DFT results

PBEsol+D3(BJ) gives KInGe [P-6m2, #187] a V/N of 29.9 Å^3/atom.
DFT-LDA predicts that Ti4SbN2S [P-6m2] (on the lattice of Ti4AsN2S) has a density of electronic states g(E) within roughly 0.2 eV on either side of the Fermi level of 0.409 states/eV per atom.
DFT (PBEsol) predicts that Ca4SbCl5 [Immm, #71] has a lowest optical-branch frequency at the BZ center (negative for an imaginary mode) of 45.93 cm-1.
r²SCAN+SOC gives CaTi2Ir2 [I4/mmm, #139] a V/N of 19.3 Å^3/atom.
vdW-DF-C09 gives SrIn2 [I4_1/amd, #141] a density of electronic states g(E) within roughly 0.2 eV on either side of the Fermi level of 0.560 states/eV per atom.
SevenNet-0 (machine-learned potential) predicts that GaAl5SbAs5 [P3m1, #156] (-4.5% biaxial strain in the (0001) plane, other dimensions held) has a lowest optical-branch frequency at the BZ center (negative for an imaginary mode) of 33.23 cm-1.
DFT-LDA predicts that Cd2AgSn [F-43m] has a density of electronic states g(E) within roughly 0.2 eV on either side of the Fermi level of 0.490 states/eV per atom and a mean magnitude of the group velocity on the Fermi surface of 10.49 10⁵ m/s.
DFT (PBEsol) predicts that ZrNbRe2 [P4/mmm, #123] (+1.12% shear strain between [100] and [001]) has a density of electronic states g(E) within roughly 0.2 eV on either side of the Fermi level of 0.588 states/eV per atom, a mean magnitude of the group velocity on the Fermi surface of 5.504 10⁵ m/s, an energy relative to the unstrained structure of 0.619 meV per atom and a σ_shear of 1.089 GPa.
hybrid DFT (HSE06) predicts that FeInAl2 [I4/mmm, #139] has a theoretical band gap of 0.00 eV.
r²SCAN+rVV10 gives YPb2NbO6 [C2/m, #12] an electron effective mass of 0.34 m_0.
HSE12s gives Ba2Cu2In [Immm] (remark: doubtful: this method may have relaxed the cell to another structure than the given one) a density of electronic states g(E) within roughly 0.2 eV on either side of the Fermi level of 0.609 states/eV per atom.
DFT (PBEsol) predicts that ScAgAu [I4mm, #107] (remark: without LO-TO splitting) has a maximum zone-center phonon frequency (no LO-TO splitting) of 224 cm-1.